Within transition-state theory on r2SCAN+rVV10, the reaction [C5H7O2]* + Ru(cymene)(chd) → [C5H7O2]Ru(cymene)* + chd (Ru(cymene)(chd) = (1,3-cyclohexadiene)(p-cymene)ruthenium) at a full inhibitor layer of acetylacetone (enol) (bound by Hacac + NH2* → C5H7O2* + NH3; 3.4 per nm²) on amorphous Si3N4 with 4.3 NH2 and 4.3 NH per nm² (1.16 nm² cell, gas at 10 Pa) (remark: not checked against measurements; its edge-sharing tetrahedra may be unusually reactive; no saddle was found; one patch of a glass that a learned potential made; the products lie above the transition state; the slab has a lower form; with estimated vibrations) is found to have a log10 of the reaction probability per collision (250 °C) of -24.8.
Within r2SCAN+rVV10, Sc-substituted polar orthorhombic Hf0.5Zr0.5O2 with Sc on 6.25% of cation sites and 1.56% of the O sites vacant to compensate it ((111) film, +2% biaxial strain, Hf15Zr15Sc2O63 SQS cell, homogeneous polarization switching via the tetragonal phase) is found to have a volume per cation site (at the transition state) of 33.96 Å³ and a theoretical band gap (at the transition state) of 4.23 eV.
C5H9NO2 dissolved in water (singlet, protonated at amine N; ligand, in any protonation state: L-prolinate) was studied in ωB97M-V/SMD//B3LYP-D4 with 12 explicit outer waters, where its mean total intrinsic atomic orbital charge on the outer waters equals -0.17 e.
Within HSE06 ΔSCF on r2SCAN+rVV10 geometries, the amorphous HfO2 surface at a coverage of 6.7 F atoms per nm² (remark: its lab check passed, but had no case like this; one small patch, and a learned potential made the glass; the surface is metastable, as it has a lower form) is found to have a core-level O 1s binding energy (interior line, about 7 Å deep, from the vacuum level, calibrated to one measured line) of 535.63 eV.
Within r2SCAN ΔSCF, a Zn atom (neighbours O at 1.89, 1.95, 2.01 and 2.02 Å; nearest metal In at 2.93 Å) in reduced-density amorphous InGaZnO4 (ρ = 5.53 g cm⁻³) (pristine, quenched model 8) (remark: not checked against measurements; a learned potential made the glass) is found to have a core-level Zn 2p binding-energy shift (relative to its element's mean in the defect-free film) of -0.38 eV.
A C atom (in C5H2F6O2; bonded to O and 2 C, and to C of the surface) of reacted hexafluoroacetylacetone (enol) (turned into C6H5F6O2 (with CH3 from the slab, on Si)) on non-crystalline SiO2 carrying 4.1 Si-CH3 terminations per nm² of surface (coverage 0.69 × 10¹⁴ cm⁻²) was studied in r2SCAN ΔSCF on r2SCAN+rVV10 geometries (remark: not checked against measurements; one small patch, and a learned potential made the glass; other products may be lower), where its core-level C 1s binding-energy shift (relative to C bonded to O and 2 C in gaseous Hhfac, 1.23, 1.43 and 1.54 Å from its heavy neighbours) equals -1.53 eV, its initial-state part of the C 1s shift (relative to C bonded to O and 2 C in gaseous Hhfac, 1.23, 1.43 and 1.54 Å from its heavy neighbours) equals -0.74 eV and its final-state (screening) part of the C 1s shift (relative to C bonded to O and 2 C in gaseous Hhfac, 1.23, 1.43 and 1.54 Å from its heavy neighbours) equals -0.79 eV.
Within r2SCAN on HSE06 geometries, a substitutional Zr impurity at the Al site in alpha-Al2O3 (charge -1, spin 1, about C3 symmetry, nucleus: Al with 6 O at 1.81 to 1.99 Å, 3.63 Å from the atom with the most spin, mean of 3 alike) (remark: the isotropic part lacks core polarization) is found to have an isotropic ²⁷Al hyperfine coupling a of 12.2 MHz and an axial ²⁷Al hyperfine coupling b (A∥ = a + 2b) of 0.61 MHz.
Within r2SCAN+rVV10, the Cr interstitial in AlSb (F-43m) (remark: a lower state may be missing) is found to have a unpaired electrons (charge +2) of 4, a unpaired electrons (charge +1) of 5, a local moment on the Cr atom (charge +2, in its PAW sphere) of 3.53 μB and a local moment on the Cr atom (charge +1, in its PAW sphere) of 3.71 μB.